First-principles data

Crystal, Symmetry, Theory, Result
trigonal SnTiZrSe₆, #156, r2SCAN+rVV10, atomic volume 24.8 A^3/atom
HfInN2, P4/mmm, DFT-LDA, density of states within about 0.4 eV of the Fermi energy 0.268 states/eV per atom; mixing energy relative to HfN and InN in the Fm3̄m structure 214.1 meV per atom